[N12] Li₁₄MnCuO₉ (P3) (remark: doubtful: it includes the strain energy of another functional's geometry): ΔE_mix vs. P3̄ Li₁₄Mn₂O₉ and P3̄ Li₁₄Cu₂O₉ = -18.86 meV/atom